Simulation summary

hybrid DFT (HSE06) predicts that CrPtNi6 (space group Fmmm) has a computed band gap of 0.0 eV.

hybrid DFT (HSE06) predicts that the (100) surface plane of In4GaP2As3 (space group C2) (4.7 Å thick) has a computed band gap of 0.0 eV.

Experiment gives ZrOsAs (P-62m) a band gap of 0 eV (C22 (Fe2P type), a metal, no gap). DFT (PBEsol) predicts that ZrOsAs (space group P-62m) has a computed band gap of 0.0 eV.

DFT (r2SCAN) predicts that SrAu2Zn2 (space group I4/mmm) has a computed band gap of 0.0 eV.

r2SCAN+SOC gives the (110) surface plane of Y5Ru4Ga (space group P4/mmm) (9.6 Å thick) a computed band gap of 0.0 eV.

DFT (r2SCAN) gives ZnCd3Se4 (space group Amm2) a computed band gap of 1.3 eV.

hybrid DFT (HSE06) predicts that the (010) surface plane of NiV2S4 (space group C2/m) (7.9 Å thick) has a computed band gap of 0.0 eV.

DFT (r2SCAN) gives the (110) surface plane of HfZr3N4 (space group P4/mmm) (11.4 Å thick) a computed band gap of 0.0 eV.